Li2AgBiO4 in P2/m
functional: r2SCAN
energy of formation: -1.2 eV per atom

CsBiP2O7 in Cm
functional: r2SCAN
energy of formation: -2.2 eV per atom

Zr4TiBi3 in Cmcm
functional: PBE
energy of formation: -0.3 eV per atom

V6O13 in C2/m
functional: r2SCAN
energy of formation: -2.5 eV per atom
lab value: formation enthalpy -4456 kJ/mol (298 K)

Tc3Al in Fm-3m
functional: r2SCAN
energy of formation: -0.2 eV per atom

CuAuTe4 in P2/c
functional: r2SCAN
energy of formation: -0.1 eV per atom

UMn2Si2 in I4/mmm
functional: r2SCAN
energy of formation: -0.5 eV per atom

Ba3Ti2Tc2O11 in Cmm2
functional: r²SCAN+U
energy of formation: -2.9 eV per atom